Formula, Space group, System, Functional, Remark, Result
AuBi (10-10) surface, P6_3/mmc, 4.0 Å film, hybrid DFT (HSE06), -, density of states within about 0.2 eV of the Fermi energy 0.215 states/eV per atom
Ti2VSn, -, "thin (110)-oriented layer, about 12 Å thick (on the ordered crystal's own axes)", HISS, "doubtful: a missing or small moment may come from starting with too little spin, or none", density of states within about 0.2 eV of the Fermi energy 0.616 states/eV per atom
V4Cr (10-11) surface, R-3m, 3.4 Å film, DFT (r2SCAN), -, density of states within about 0.2 eV of the Fermi energy 1.015 states/eV per atom
Ti3ZnN, P63/mmc, "(10-10) surface, 19.6 Å film", DFT-LDA, -, density of states within about 0.2 eV of the Fermi energy 0.626 states/eV per atom
Zr5C4, R-3m, -, DFT (r2SCAN), -, density of states within about 0.2 eV of the Fermi energy 0.405 states/eV per atom
LaRh2Zn5, Immm, -, r²SCAN+D3(BJ), -, density of states within about 0.2 eV of the Fermi energy 0.416 states/eV per atom
Mg3AgCu2 (110) surface, P4/mmm, 8.8 Å film, DFT-LDA, doubtful, density of states within about 0.2 eV of the Fermi energy 0.376 states/eV per atom
LaRhGeO, P4/nmm, -, WC, -, density of states within about 0.2 eV of the Fermi energy 0.279 states/eV per atom
Mn3Sn2, -, "thin (10-11)-oriented layer, about 9 Å thick, with Si for the outermost Sn", DFT (r2SCAN), doubtful: the result may owe much to the strain of another method's geometry, density of states within about 0.2 eV of the Fermi energy 0.708 states/eV per atom; electron spin polarization in an energy window around EF -15.65 %; max. atomic spin moment ms 3.514 μB
Ti5Co4Cu, P4/mmm, "(101) surface, 11.5 Å film", DFT (PBEsol), -, density of states within about 0.2 eV of the Fermi energy 1.130 states/eV per atom; electron spin polarization in an energy window around EF 2.32 %; max. atomic spin moment ms 0.781 μB
FeAlGe (001) surface, P4/nmm, 10.9 Å film, DFT (r2SCAN), -, density of states within about 0.2 eV of the Fermi energy 0.528 states/eV per atom
Mo4C3 (11-20) surface, R3m, 6.0 Å film, DFT (PBEsol), -, density of states within about 0.2 eV of the Fermi energy 0.627 states/eV per atom
Fe5PtPd3Ni (110) surface, P4mm, 5.6 Å film, DFT (r2SCAN), -, density of states within about 0.2 eV of the Fermi energy 0.637 states/eV per atom; electron spin polarization in an energy window around EF -56.66 %; max. atomic spin moment ms 3.467 μB
La2NiAu2 (010) surface, C2/m, 6.0 Å film, DFT (PBEsol), -, density of states within about 0.2 eV of the Fermi energy 0.832 states/eV per atom
AlNbC2 (11-20) surface, R-3m, 4.7 Å film, WC, -, density of states within about 0.2 eV of the Fermi energy 0.436 states/eV per atom
Sc5AsSe5 (010) surface, C2/m, 8.1 Å film, DFT (r2SCAN), -, density of states within about 0.2 eV of the Fermi energy 0.320 states/eV per atom
Mg2Hf2Pt3, R-3m, -, DFT (r2SCAN), -, density of states within about 0.2 eV of the Fermi energy 0.371 states/eV per atom
InSn2, I4/mmm, "(001) surface, 22.1 Å film", DFT (r2SCAN), -, density of states within about 0.2 eV of the Fermi energy 0.506 states/eV per atom
BaAu3Ge (100) surface, I4mm, 9.5 Å film, DFT (PBEsol), -, density of states within about 0.2 eV of the Fermi energy 0.526 states/eV per atom
Ir3Ni, I4/mmm, "(100) surface, 7.5 Å film", hybrid DFT (HSE06), -, density of states within about 0.2 eV of the Fermi energy 1.129 states/eV per atom
RhIn2 (111) surface, Fm-3m, 10.9 Å film, WC+SOC, -, density of states within about 0.2 eV of the Fermi energy 0.567 states/eV per atom
V2MoFe (110) surface, Fm-3m, 4.1 Å film, DFT-LDA, -, density of states within about 0.2 eV of the Fermi energy 1.358 states/eV per atom
Zr4CoNi, I422, "(100) surface, 9.5 Å film", DFT (PBEsol), -, density of states within about 0.2 eV of the Fermi energy 1.273 states/eV per atom
IrCo2Ga, F-43m, -, hybrid DFT (HSE06), -, density of states within about 0.2 eV of the Fermi energy 0.360 states/eV per atom; electron spin polarization in an energy window around EF -36.35 %; max. atomic spin moment ms 2.085 μB
L12 NbRh3 (311) surface, -, 3.5 Å film, hybrid DFT (HSE06), -, density of states within about 0.2 eV of the Fermi energy 0.742 states/eV per atom
CuGe2As3, Imm2, -, HISS+SOC, -, density of states within about 0.2 eV of the Fermi energy 0.031 states/eV per atom
CrAl, P4/nmm, -, rMGGAC, -, density of states within about 0.2 eV of the Fermi energy 0.412 states/eV per atom; average vF 4.145 10⁵ m/s
Y5InAl4, P4/mmm, -, DFT-LDA, -, density of states within about 0.2 eV of the Fermi energy 0.392 states/eV per atom
Ba4LaO5, I4, -, vdW-DF3-opt1, -, density of states within about 0.2 eV of the Fermi energy 0.212 states/eV per atom
MgSc4Ag, -, "thin (101)-oriented layer, about 13 Å thick, with Y for the outermost Sc", vdW-DF-C09, -, density of states within about 0.2 eV of the Fermi energy 1.607 states/eV per atom
MgScRhPd, -, "thin (110)-oriented layer, about 11 Å thick, with Ag for the outermost Mg", DFT (PBEsol), -, density of states within about 0.2 eV of the Fermi energy 0.406 states/eV per atom
Y2SnC (11-20) surface, R-3m, 5.4 Å film, DFT-LDA, -, density of states within about 0.2 eV of the Fermi energy 0.600 states/eV per atom